First-principles data

According to MACE-MPA-0 (machine-learned potential), ordered Sr0.75Ca0.25Ge (space group Cm) has a shear modulus (Hill average) of 27.47 GPa, a Young's modulus (Hill average) of 67.06 GPa, a highest zone-centre vibration of the computed cell of 186.0 cm⁻¹, an energy of mixing from SrGe and CaGe in the Cmcm structure of 9.118 meV/atom, a Poisson's ratio (Hill average) of 0.221 and a longitudinal speed of sound in a polycrystal of 4.187 km/s.

At the DFT-r2SCAN level, IrTaHf2O8 (space group Cmm2) shows a formation energy of -2.88 eV per atom.

According to DFT-HSE06, half-Heusler RhHfAs has a theoretical smallest direct gap of 1.014 eV.

According to PET-OMat-S (machine-learned potential), Zr2Ir (space group I4/mcm) (+4.5% shear strain between [100] and [001]) has a lowest optical phonon at the zone centre (negative if imaginary) of 88.64 cm⁻¹.

At the DFT-HSE06 level, ZnPdPtTi (space group I-4m2) (remark: doubtful: it includes the strain energy of another functional's geometry) shows a formation energy of -0.88 eV per atom.

According to r²SCAN+D3(BJ), CdCa2SeO6 (space group R-3) (remark: doubtful) has a hole mass (harmonic mean over directions) of 2.518 m_e.

At the BEEF-vdW level, L12 Fe3Ge (-3% uniaxial strain along [111], other dimensions held) shows a magnetic moment of 1.60 μB per atom. In experiments on unstrained Fe3Ge (cubic, Pm-3m), the saturation moment per atom is 1.65 μB.

At the WC level, TiHfN (space group P4/nmm) shows a density of states within about 0.2 eV of the Fermi level of 0.532 states/eV per atom.

At the DFT-r2SCAN level, CaBeSe2 (space group Cm) (remark: without LO-TO splitting) shows a highest zone-center phonon of 611 cm⁻¹.

At the DFT-PBEsol level, MoN (molybdenum mononitride) (space group P6_3/mmc) (-2.4% biaxial strain in the (11-20) plane) shows a density of states within about 0.2 eV of the Fermi level of 0.375 states/eV per atom, an energy relative to the unstrained cell of 29.37 meV/atom and a mean in-plane stress, positive in tension of -20.25 GPa.

At the DFT-HSE06 level, RhMnTiGe (space group F-43m) (-1.6% biaxial strain in the (001) plane) shows a lowest optical phonon at the zone centre (negative if imaginary) of 224.3 cm⁻¹.

At the DFT-r2SCAN level, Ca2RhGaN (space group P4/mmm) shows a density of 4.696 g/cm³, a mean distance to the nearest neighbour of 2.384 Å, a lattice constant a of 4.972 Å, a lattice constant c of 3.815 Å and a mean distance from the Rh site to its 2 nearest neighbours of 1.908 Å.